Computed values

When Al3B (P2/m) is calculated with DFT (r2SCAN), the total magnetic moment per atom is 0.00 Bohr magnetons per atom. We ran DFT (r2SCAN) on Mn3FeAl4 (P4/mmm) and found that its total magnetic moment per atom is 0.07 Bohr magnetons per atom. When BeSc2SiN4 (P2_1) is calculated with DFT (r2SCAN), the total magnetic moment per atom is 0.00 Bohr magnetons per atom. When Ca3LaMnBi5 (Amm2) is calculated with DFT (r2SCAN), the total magnetic moment per atom is 0.00 Bohr magnetons per atom. We ran HSEsol on Li4SnTeSe3 (Aea2) and found that its total magnetic moment per atom is 0.00 Bohr magnetons per atom. We ran hybrid DFT (HSE06) on Mn2GeO4 (manganese orthogermanate) (I-42d) and found that its total magnetic moment per atom is 0.00 Bohr magnetons per atom. When LaYMgO4 (P2_1/m) is calculated with r2SCAN+rVV10, the total magnetic moment per atom is 0.00 Bohr magnetons per atom. We ran DFT (r2SCAN) on Sn5C (P-1) and found that its total magnetic moment per atom is 0.00 Bohr magnetons per atom. When Cu3GaO3 (P-1) is calculated with DFT (r2SCAN), the total magnetic moment per atom is 0.00 Bohr magnetons per atom. When BiNbO4 (bismuth niobate) (Cmcm) is calculated with r2SCAN+rVV10, the total magnetic moment per atom is 0.00 Bohr magnetons per atom. We ran r2SCAN+rVV10 on Cr4SeS5 (Iba2) and found that its total magnetic moment per atom is 1.20 Bohr magnetons per atom. We ran r2SCAN+U on BaCo2RuO5 (P1) and found that its total magnetic moment per atom is 0.00 Bohr magnetons per atom. We ran r2SCAN+U on Lu3GaO6 (Ia-3) and found that its total magnetic moment per atom is 0.00 Bohr magnetons per atom. When TiP3N6 (P21/c) is calculated with r2SCAN+rVV10 (remark: the magnetic order is undecided), the total magnetic moment per atom is 0.10 Bohr magnetons per atom. We ran DFT (r2SCAN) on MgGa2GeN4 (Pmn2_1) and found that its total magnetic moment per atom is 0.00 Bohr magnetons per atom. When HfRu2Te6 (Pbca) is calculated with r2SCAN+rVV10, the total magnetic moment per atom is 0.00 Bohr magnetons per atom. We ran r2SCAN+rVV10 on MgAlPO (Pna2_1) and found that its total magnetic moment per atom is 0.00 Bohr magnetons per atom. When NiSc2O4 (Pnma) is calculated with r2SCAN+U (remark: the magnetic order is undecided), the total magnetic moment per atom is 0.00 Bohr magnetons per atom. When AlSi2Bi (Pm) is calculated with r2SCAN+rVV10, the total magnetic moment per atom is 0.00 Bohr magnetons per atom. When MgHf2O5 (Cmcm) is calculated with DFT (r2SCAN), the total magnetic moment per atom is 0.00 Bohr magnetons per atom. We ran DFT (r2SCAN) on Ti5Co2B12 (Immm) and found that its total magnetic moment per atom is 0.00 Bohr magnetons per atom. We ran DFT (r2SCAN) on Ba2SrFeN3 (P-3) and found that its total magnetic moment per atom is 0.00 Bohr magnetons per atom. When BiSb2S5 (R-3m) is calculated with r2SCAN+rVV10 (remark: the magnetic order is undecided), the total magnetic moment per atom is 0.02 Bohr magnetons per atom. We ran r2SCAN+rVV10 on Sc2Te3 (scandium(III) telluride) (Immm) and found that its total magnetic moment per atom is 0.00 Bohr magnetons per atom.